DFT results

When one helium atom introduced into the amorphous Ti₄₂Si₈N₅₀ structure (in one cell, at the most stable site, with nearby atoms Ti 2.34, N 2.48, N 2.56, N 2.57, Ti 2.57, N 2.69 Å away, without zero-point energy) is calculated with RPBE on rescaled r2SCAN geometries (remark: not checked against measurements; a learned potential made the glass), the ΔE_sol,min per atom (He gas reference) is 0.61 eV.

When one fluorine atom introduced into the amorphous W₆₄B₂₀N₁₆ structure (1 cell, minimum-energy site, neighbor distances d(W) = 2.08, 2.18, 2.30 Å, excl. ZPE) is calculated with PBEsol on rescaled r2SCAN geometries (remark: not checked against measurements; a most stable site has a host atom moved to another place, and a lower one may have been missed; a learned potential made the glass), the solution energy Es per dissolved atom at the energetically preferred site, from F₂ gas is -1.79 eV.

When one boron atom introduced into the amorphous Ti₃₅Si₂₂N₄₃ structure (in one cell, at the most stable site, with nearby atoms N 1.48, Si 2.05, Si 2.14, Ti 2.26, Ti 2.33, Ti 2.52, Ti 2.88 Å away, without zero-point energy) is calculated with r2SCAN meta-GGA (remark: not checked against measurements; a learned potential made the glass), the solution energy per atom at the lowest-energy site, referenced to α-rhombohedral B is 0.01 eV.

When one carbon atom introduced into the amorphous Ru₃₇Ta₃₇N₂₆ structure (in one cell, at the most stable site, with nearby atoms Ru 2.04, Ta 2.15, Ru 2.17, Ta 2.18, Ta 2.20, Ta 2.29 Å away, without zero-point energy) is calculated with PBEsol on rescaled r2SCAN geometries (remark: not checked against measurements; a learned potential made the glass), the solution energy per solute atom at the energetically preferred site, with respect to diamond is -0.34 eV.

We ran PBEsol on rescaled r2SCAN geometries on one nitrogen atom introduced into the amorphous W₆₄B₂₀N₁₆ structure (one cell, lowest-energy site, 5 × W at 2.04, 2.08, 2.08, 2.26, 2.32 Å, zero-point energy not included) (remark: not checked against measurements; a site's energy may be too low, if the glass itself settled; a most stable site has a host atom moved to another place, and a lower one may have been missed; a learned potential made the glass) and found that its solution energy Es per dissolved atom at the energetically preferred site, from N₂ gas is -1.98 eV.

When one fluorine atom introduced into the amorphous W₃₆Si₁₄N₅₀ structure (one amorphous cell, energetically most favourable site, Si 1.62 Å, Si 2.47 Å, N 2.53 Å nearby, zero-point energy excluded) is calculated with r2SCAN meta-GGA (remark: not checked against measurements; the glass itself settled at a site, which makes this unsure; a most stable site has a host atom moved to another place, and a lower one may have been missed; a learned potential made the glass), the solution energy Es per dissolved atom at the energetically preferred site, from F₂ gas is -4.64 eV.

We ran RPBE on rescaled r2SCAN geometries on one chlorine atom introduced into the amorphous Ta₄N₅ structure (mean of the supercells, without zero-point correction) (remark: not checked against measurements; a most stable site has a host atom moved to another place, and a lower one may have been missed; a cell of the glass isn't fully settled; a learned potential made the glass) and found that its solution energy Es per dissolved atom at the energetically preferred site, from Cl₂ gas is -0.52 eV.

We ran PBEsol on rescaled r2SCAN geometries on an extra O atom in amorphous TaB2 (in one cell, at the most stable site, with nearby atoms B 1.43, Ta 2.07, Ta 2.12, Ta 2.31 Å away, without zero-point energy) (remark: not checked against measurements; a learned potential made the glass) and found that its solution energy per atom at the most stable site relative to triplet O₂ gas is -2.40 eV.

We ran r2SCAN meta-GGA on one nitrogen atom introduced into the amorphous W₃₆Si₁₄N₅₀ structure (mean of the supercells, without zero-point correction) (remark: not checked against measurements; the glass itself settled at a site, which makes this unsure; a learned potential made the glass) and found that its solution energy Es per dissolved atom at the energetically preferred site, from N₂ gas is -1.56 eV.

We ran r2SCAN meta-GGA on an extra F atom in amorphous Ta50Si20N30 (in one cell, at the most stable site, with nearby atoms Ta 2.07, Si 2.48, Ta 2.63 Å away, without zero-point energy) (remark: not checked against measurements; the glass itself settled at a site, which makes this unsure; a learned potential made the glass) and found that its solution energy Es per dissolved atom at the energetically preferred site, from F₂ gas is -3.79 eV.

When one oxygen atom introduced into the amorphous Ta₅₀Si₂₀N₃₀ structure (one cell, most stable site, distances to neighboring Ta atoms 2.09, 2.11, 2.15 and 2.20 Å, without ZPE correction) is calculated with RPBE on rescaled r2SCAN geometries (remark: not checked against measurements; the glass itself settled at a site, which makes this unsure; a site's energy may be too low, if the glass itself settled; a most stable site has a host atom moved to another place, and a lower one may have been missed; a learned potential made the glass), the solution energy per atom at the most stable site relative to triplet O₂ gas is -3.11 eV.

When one boron atom introduced into the amorphous Ti₃₇Al₂₇C₃₆ structure (in one cell, at the most stable site, with nearby atoms C 1.63, Ti 2.32, Ti 2.35, Ti 2.36, Ti 2.38, Ti 2.43, Ti 2.48 Å away, without zero-point energy) is calculated with r2SCAN meta-GGA (remark: not checked against measurements; a most stable site has a host atom moved to another place, and a lower one may have been missed; a learned potential made the glass), the solution energy per atom at the lowest-energy site, referenced to α-rhombohedral B is -1.03 eV.

When one sulfur atom introduced into the amorphous Ta₄N₅ structure (mean of the supercells, without zero-point correction) is calculated with r2SCAN meta-GGA (remark: not checked against measurements; a most stable site has a host atom moved to another place, and a lower one may have been missed; a site's energy may be too low, if the glass itself settled; a learned potential made the glass), the solution energy per atom at the most stable site relative to triplet S₂ gas is -1.96 eV.

We ran r2SCAN meta-GGA on one hydrogen atom introduced into the amorphous Ta₇₅Si₂₅ structure (one cell, most stable site, distances to neighboring Ta atoms 1.96, 1.97, 1.98 and 2.09 Å, without ZPE correction) (remark: this method missed its lab check on diffusion barriers; a learned potential made the glass) and found that its solution energy Es per dissolved atom at the energetically preferred site, from H₂ gas is -0.50 eV.

We ran RPBE on rescaled r2SCAN geometries on one sulfur atom introduced into the amorphous Ta₃₆Si₁₄N₅₀ structure (in one cell, at the most stable site, with nearby atoms Si 2.13, Ta 2.48, Ta 2.64, Ta 2.67 Å away, without zero-point energy) (remark: not checked against measurements; a most stable site has a host atom moved to another place, and a lower one may have been missed; a learned potential made the glass) and found that its solution energy per atom at the most stable site relative to triplet S₂ gas is -1.31 eV.

We ran r2SCAN meta-GGA on one carbon atom introduced into the amorphous Ta₄N₅ structure (one supercell, lowest-energy site, neighbors Ta 2.09, Ta 2.16, Ta 2.16, Ta 2.19, Ta 2.19, Ta 2.23 Å, no zero-point energy) (remark: not checked against measurements; a most stable site has a host atom moved to another place, and a lower one may have been missed; a learned potential made the glass) and found that its solution energy per solute atom at the energetically preferred site, with respect to diamond is -0.88 eV.

We ran RPBE on rescaled r2SCAN geometries on one fluorine atom introduced into the amorphous Ta₅₀C₂₅N₂₅ structure (one cell, most stable site, distances to neighboring Ta atoms 2.08, 2.14, 2.50 and 2.65 Å, without ZPE correction) (remark: not checked against measurements; a learned potential made the glass) and found that its solution energy Es per dissolved atom at the energetically preferred site, from F₂ gas is -2.98 eV.

When an extra N atom in amorphous Ta50N32O18 (in one cell, at the most stable site, with nearby atoms Ta 1.98, Ta 2.01, Ta 2.10, Ta 2.16 Å away, without zero-point energy) is calculated with RPBE on rescaled r2SCAN geometries (remark: not checked against measurements; a site's energy may be too low, if the glass itself settled; a most stable site has a host atom moved to another place, and a lower one may have been missed; a learned potential made the glass), the solution energy Es per dissolved atom at the energetically preferred site, from N₂ gas is -1.92 eV.

We ran PBEsol on rescaled r2SCAN geometries on one hydrogen atom introduced into the amorphous Ta₅₀C₂₅N₂₅ structure (one amorphous cell, energetically most favourable site, Ta 1.95 Å, Ta 1.96 Å, C 2.51 Å nearby, zero-point energy excluded) (remark: not checked against measurements; a learned potential made the glass) and found that its solution energy Es per dissolved atom at the energetically preferred site, from H₂ gas is -0.44 eV.

When one fluorine atom introduced into the amorphous Hf₄₁Si₁₁N₄₈ structure (one amorphous cell, energetically most favourable site, Hf 2.08 Å, Hf 2.17 Å, N 2.58 Å nearby, zero-point energy excluded) is calculated with PBEsol on rescaled r2SCAN geometries (remark: not checked against measurements; a learned potential made the glass), the solution energy Es per dissolved atom at the energetically preferred site, from F₂ gas is -4.39 eV.

When an extra O atom in amorphous Ti38B25N37 (mean over cells, without zero-point energy) is calculated with r2SCAN meta-GGA (remark: not checked against measurements; a cell of the glass isn't fully settled; a most stable site has a host atom moved to another place, and a lower one may have been missed; a site's energy may be too low, if the glass itself settled; a learned potential made the glass), the solution energy per atom at the most stable site relative to triplet O₂ gas is -4.69 eV.

When one sulfur atom introduced into the amorphous MoN structure (in one cell, at the most stable site, with nearby atoms Mo 2.32, Mo 2.41, Mo 2.53, Mo 2.58, N 2.63, N 2.64 Å away, without zero-point energy) is calculated with r2SCAN meta-GGA (remark: not checked against measurements; a cell of the glass isn't fully settled; a most stable site has a host atom moved to another place, and a lower one may have been missed; a learned potential made the glass), the solution energy per atom at the most stable site relative to triplet S₂ gas is -1.53 eV.

When one oxygen atom introduced into the amorphous Zr₄₁Si₁₁N₄₈ structure (in one cell, at the most stable site, with nearby atoms Si 1.71, Zr 2.16, Zr 2.17 Å away, without zero-point energy) is calculated with PBEsol on rescaled r2SCAN geometries (remark: not checked against measurements; the glass itself settled at a site, which makes this unsure; a site's energy may be too low, if the glass itself settled; a most stable site has a host atom moved to another place, and a lower one may have been missed; a learned potential made the glass), the solution energy per atom at the most stable site relative to triplet O₂ gas is -5.11 eV.

When one fluorine atom introduced into the amorphous Ru₇₀Ta₃₀ structure (in one cell, at the most stable site, with nearby atoms Ta 2.22, Ta 2.28, Ta 2.29, Ta 2.29, Ru 2.41 Å away, without zero-point energy) is calculated with PBEsol on rescaled r2SCAN geometries (remark: not checked against measurements; a most stable site has a host atom moved to another place, and a lower one may have been missed; a learned potential made the glass), the solution energy Es per dissolved atom at the energetically preferred site, from F₂ gas is -1.90 eV.